Computed values

When the initial uptake of HfCl4 after the inhibitor butanoic acid (100 Pa; a layer with a one-molecule gap in each cell wherever it stays) on clean W(110) vs. a-Si3N4 bearing 4.3 NH2/nm² and 4.3 NH/nm² (P_prec = 10 Pa) is calculated with transition-state theory on optB88-vdW//r2SCAN+rVV10 (no better than guessing on published processes) (remark: r2SCAN+rVV10 missed its lab check on sticking probabilities; first steps on ideal surfaces, not a film's selectivity; one patch of a glass that a learned potential made; the slab has a lower form; this approach missed its lab check on selectivity; uptake on W(110) is rough), the base-10 logarithm of the uptake rate on W(110) relative to Si3N4 at 350 °C is 5.4.